Formula  Symmetry  Case  Theory  Remark  Result  measured
CrB-type CaSi(001) surface  -  11.7 Å thick film  optB88-vdW  doubtful: it includes the strain energy of another functional's geometry  surface energy per unit area 0.93 J/m²  -
RhNiAl2  P4/mmm  -  PBEsol  -  mean density of states in a window of roughly ±0.4 eV centred on E_F 0.413 states/eV per atom  -
6H-ZnS  P63mc  (10-10) surface, 4.4 Å film  PBEsol  -  VBM depth below vacuum 4.93 eV  ZnS (phase not stated): ionisation energy = 7.6 eV
Ga4ScAlN6  Cm  -  B3LYP  -  theoretical E_gap 3.89 eV  -
4H-SnS2  P63mc  isolated sheet, thickness 1 layer  PBE+D3(BJ)  -  VBM depth below vacuum 6.76 eV  SnS2 (P-3m1): ionisation energy = 6.44 eV (single crystal, 300 K, slight surface contamination, possible band bending, XPS)
CoNiAl  P3m1  -  EAM (force field)  -  mean atomic volume 11.7 Å³ per atom  -
α-Ti(0001) surface  P63/mmc  18.6 Å thick film  PBEsol  -  mean density of states in a window of roughly ±0.2 eV centred on E_F 1.389 states/eV per atom  -
Co3Ge2(11-20) surface  P-6m2  3.9 Å thick film  PBEsol  -  mean density of states in a window of roughly ±0.2 eV centred on E_F 1.267 states/eV per atom; spin polarization near the Fermi level -45.99 %; maximum atom-resolved spin moment 1.113 μ_B  -
Na2Bi2S3Te  Cm  (010) surface, 4.2 Å film  PBE0@PBE  -  theoretical minimum vertical band gap 3.517 eV  -
α-Ga2O3  R-3c  neutral oxygen vacancy defect, 40-atom supercell  HSE06@PBE  doubtful: the cell, or its vacuum, may be too small for this result  theoretical largest gap near E_F 3.174 eV; theoretical energy gap between occupied and unoccupied states 3.174 eV  undoped Ga2O3 (α, corundum, R-3c): band gap = 5.1 eV
rock-salt KI  -  selenium at the iodine position, 1/16 substitution  PBE  -  total spin magnetic moment of the cell 0.998 μ_B; maximum atom-resolved spin moment 0.479 μ_B  -
Ta2AsP(100) surface  Imm2  6.8 Å thick film  PBE  -  mean density of states in a window of roughly ±0.2 eV centred on E_F 0.459 states/eV per atom  -